Computed values

- BAs (F-43m), (111) surface, 19.3 Å slab, relaxed in the 1×1 cell, cut between atomic planes 2.07 Å apart, with B outermost on one side and As on the other: r2SCAN (remark: may depend on the slab's thickness; on a k-mesh that may miss the band edges) computed electronic gap of the slab including its surface bands 0.00 eV